Calculated properties

fcc Ir Σ5(001) twist GB with Al solute, Ir-site substitution, solute areal density 1.35 nm⁻² by PBEsol + Landauer transport (remark: the same calculation in r2SCAN missed its lab check on pure metals' clean boundaries; may not be converged) => specific resistance added to the clean boundary's 0.042 fΩ m², specific resistance 0.643 fΩ m², mean electron reflection probability 56.7 %, Landauer conductance per area 0.8831 ×10¹⁵ S/m²
Al(CH₃)₂Cl(ads) on W(110) by detailed balance with unit sticking on optB88-vdW//rev-vdW-DF2 (remark: the same calculation in rev-vdW-DF2 missed its lab check on binding energies; some starts fell apart, so it may be short-lived) => log10 of the desorption rate constant in s⁻¹ (200 °C) -3.2, log10 of the desorption rate constant in s⁻¹ (300 °C) 0.4, log10 of the desorption rate constant in s⁻¹ (400 °C) 3.0